When Sn4Cu9Sr(101) [I4/mcm] (Sr-terminated, with Cu beneath) is calculated with r2SCAN meta-GGA, the work function is 3.39 eV.

When AlFe4Si3(101) [P4/mmm] (terminated by half a layer of Fe, with 2 Si, 2 Fe and AlSi beneath) is calculated with r2SCAN meta-GGA, the work function is 4.68 eV.